Calculated properties

alpha-quartz SiO2, substitutional P on the Si site next to an O monovacancy (P_Si–V_O), charge -1, C1 symmetry by HSE06 at r²SCAN's lattice → mean P–O distance (defect P to 2 O neighbours) 1.660 Å
zircon-type ZrSiO4, substitutional P on the Si site next to a Zr monovacancy (P_Si–V_Zr), charge -3, C2v symmetry by PBEsol at r²SCAN's lattice → mean P–O distance (defect P to 2 O neighbours) 1.509 Å